Calculated properties

Compound & Case & Theory & Remark & Result \\
\hline
encounter complex of SiCl₃(CH₂CH₂CH₃) and Si(OCH₃)(OSiH₃)₃ on the gas-phase pathway to Si(OSiH₃)₃(OSiCl₂(CH₂CH₂CH₃)) and CH₃Cl & singlet; second reactant: a molecular model of a methoxy group; surface modeled: silica & ωB97X-D3(BJ) & - & Si-Cl distance (bond that the reaction breaks) 2.04 Å; Si-Cl Mayer bond order (bond that the reaction breaks) 1.19; C-O distance (bond that the reaction breaks) 1.42 Å; C-O Mayer bond order (bond that the reaction breaks) 0.86; Si-O distance (bond that the reaction forms) 3.54 Å; Si-O Mayer bond order (bond that the reaction forms) 0.00 \\
first-order saddle point on the gas-phase potential energy surface for HfCl₄ + Si(NH₂)(OSiH₃)₃ → Hf(NH₂)Cl₃ + SiCl(OSiH₃)₃ & singlet path; second reactant: a molecular model of an amino group on oxide; surface modeled: silicon oxynitride & ωB97X-D3(BJ) & another of the model's groups binds in the highest saddle, which may lie too low & Si-Cl distance (forming bond) 2.23 Å; Si-Cl Mayer bond order (forming bond) 0.77 \\
gaseous SiCl2BrI⁺ & doublet, cation of: bromodichloroiodosilane & ωB97X-D3(BJ) & - & Si-Cl distance (center to ligand) 1.975 Å; Si-Br distance 2.198 Å; Si-I distance 2.469 Å; Br-Si-Cl angle 114 degrees; Br-Si-I angle 83 degrees; Cl-Si-Cl angle 116 degrees \\
insertion reaction SiCl(CH₃)₃ + SiH₂ → CH₃Si(CH₃)₂SiH₂Cl in the gas phase & - & ωB97X-D3(BJ) & - & Si-Cl distance (broken bond, in the product) 3.54 Å; Si-Cl Mayer bond order (broken bond, in the product) 0.00; Si-Si distance (new bond in the product) 2.33 Å; Si-Si Mayer bond order (new bond in the product) 0.91; Si-Cl distance (new bond in the product) 2.08 Å; Si-Cl Mayer bond order (new bond in the product) 1.08 \\
gas-phase transition state leading from SiCl₃(CH₂CH₂CH₃) and cyclic OSiH₂OSiH₂ to SiCl₂(CH₂CH₂CH₃)(OSiH₂OSiH₂Cl) & singlet path; second reactant: a molecular model of a siloxane ring of two Si; surface modeled: silica & ωB97X-D3(BJ) & - & Si-Cl distance (forming bond) 3.19 Å; Si-Cl Mayer bond order (forming bond) 0.08 \\
post-reactive complex for IrCl₃ + Si₂H₆ → IrHCl₂ + SiH₃SiH₂Cl (ligand exchange, gas phase) & triplet & ωB97X-D3(BJ) & - & Si-Cl distance (bond that the reaction forms) 2.09 Å; Si-Cl Mayer bond order (bond that the reaction forms) 1.01 \\
transition state for the gas-phase silylation reaction CuCl + Si₂Cl₆ → Cu(SiCl₃) + SiCl₄ & singlet path & ωB97X-D3(BJ) & - & Si-Cl distance (forming bond) 2.58 Å; Si-Cl Mayer bond order (forming bond) 0.39 \\
gaseous SiCl(NHMe)⁻ & doublet, anion of: chloro(methylamido)silicon & ωB97X-D3(BJ) & - & Si-Cl distance 2.309 Å; Si-N distance 1.787 Å; Cl-Si-N angle 98 degrees \\
gaseous SiCl3(NSi2H6) & NSi2H6: disilylamido & PBE0-D3(BJ) & - & Si-Cl distance (centre to ligand) 2.036 Å; Si-N distance (centre to ligand) 1.691 Å; intrinsic atomic orbital charge on the central Si 1.24 e; Bader charge on the central Si 3.02 e \\
intermediate in the aqueous cleavage of the Si-Cl bond of Si(OSiH3)2(OH)-Cl (a cluster model of SiO2 with leftover Cl) by F⁻ & 3 further explicit waters, etchant at 1 mol/L, associative path; at this point: adduct & B3LYP-D4/C-PCM & - & Si-Cl distance (bond to the leaving group) 2.480 Å; Si-F distance (new bond) 1.715 Å; angle between the new bond and the bond to the leaving group 179 degrees \\
the reactant complex of the gas-phase reaction MoCl5 + cyclo[OSiH2OSiH2OSiH2] → Mo(OSiH2OSiH2OSiH2Cl)Cl4 & doublet; second reactant: a molecular model of a siloxane ring of three Si; surface modeled: silica & ωB97X-D3(BJ) & - & Si-Cl distance (bond that the reaction forms) 3.13 Å; Si-Cl Mayer bond order (bond that the reaction forms) 0.08 \\
pre-reactive complex for gas-phase ligand exchange between MoCl₄ and SiH₃N(CH₃)₂ to give Mo(N(CH₃)₂)Cl₃ and SiH₃Cl & triplet & ωB97X-D3(BJ) & - & Si-Cl distance (bond that the reaction forms) 3.21 Å; Si-Cl Mayer bond order (bond that the reaction forms) 0.04 \\
the product complex of the gas-phase reaction SiCl3(CH2CH2CH3) + Si(OCH3)(OSiH3)3 → SiCl2(OCH3)(CH2CH2CH3) + SiCl(OSiH3)3 & singlet; second reactant: a molecular model of a methoxy group; surface modeled: silica & ωB97X-D3(BJ) & - & Si-Cl distance (bond that the reaction breaks) 4.48 Å; Si-Cl Mayer bond order (bond that the reaction breaks) 0.00; Si-O distance (bond that the reaction breaks) 3.38 Å; Si-O Mayer bond order (bond that the reaction breaks) 0.00; Si-O distance (bond that the reaction forms) 1.63 Å; Si-O Mayer bond order (bond that the reaction forms) 1.16 \\
gaseous SiCl2(NEtMe) & name: dichloro(ethylmethylamido)silicon & ωB97X-D3(BJ) & - & Si-Cl distance (center to ligand) 2.065 Å; Si-N distance 1.704 Å; Cl-Si-Cl angle 109 degrees; smallest Cl-Si-N angle 108 degrees; largest Cl-Si-N angle 109 degrees \\
the gas-phase abstraction SiHCl3 + CH3 → SiHCl2 + CH3Cl & - & ωB97X-D3(BJ) & - & Si-Cl distance (reacting bond in the first reactant) 2.03 Å; Si-Cl Mayer bond order (reacting bond in the first reactant) 1.22; Hirshfeld charge on the Si in the first reactant 0.35 e \\
pre-reactive complex for gas-phase ligand exchange between ZrCl₄ and SiH₃N(CH₃)₂ to give Zr(N(CH₃)₂)Cl₃ and SiH₃Cl & singlet & ωB97X-D3(BJ) & - & Si-Cl distance (bond that the reaction forms) 3.24 Å; Si-Cl Mayer bond order (bond that the reaction forms) 0.04 \\